Simulation summary

r2SCAN+rVV10 gives the etch step (*Ge)2(*GeH)Ge(CH3) + HCl(g) → (*Ge)2GeCl(CH3) + *GeH2 (HCl breaking the Ge-Ge dimer bond) on H-terminated Ge(100)-(2×1) (one H per dimer atom) (1.28 nm² supercell) a length of the newly formed Ge–Cl bond in the product of 2.20 Å and a length of the newly formed Ge–H bond in the product of 1.52 Å.